DFT results

crystal & symmetry & case & method & remark & result \\
\hline
Ir₂CeGe₂ & P4/nmm & (100) slab, t_film = 4.2 Å & PBEsol & - & work function 3.63 eV \\
Cu₄Pt₃ & R3m & (11-20) slab, t_film = 5.3 Å & HSE06 & - & theoretical band gap 0.00 eV \\
CoHf₃Ge₂ & Pnma & (100) slab, t_film = 15.8 Å & PBEsol & - & density of states within about 0.2 eV of the Fermi level 0.699 states/eV per atom \\
Ag₄Sr₄TeS₃Br₄ & I4mm & - & LDA & doubtful: it includes the strain energy of another functional's geometry & energy of mixing from SrAgTeBr and SrAgSBr in the P4/nmm structure -5.008 meV/atom \\